Crystal, Case, Method, Remark, "Infrared intensity I⊥ (per cell, field perpendicular to the surface plane) [km/mol]"
"hydroxylated α-cristobalite SiO2(101) (single silanols, 4.9 OH/nm²)", "band of the O-H stretch of hydrogen-bonded OH bonded to Si (one mode per cell) at the reacting site before the step O-Hf(OMe)3* + H2S → O-Hf(OMe)2(SH)* + MeOH (earlier: Hf(OMe)4 monomer binds at O-H and loses OMe as MeOH), 1.6 nm² cell", rev-vdW-DF2, not checked against measurements, 250